DFT results

Compound & Symmetry & System & Functional & Remark & Specific surface energy [J m-2] \\
\hline
AsGa$_{2}$N & P3m1 & (11$\bar{2}$0) surface, thickness t = 5.4 Å & DFT-r2SCAN & doubtful: it includes the strain energy of another functional's geometry & 0.40 \\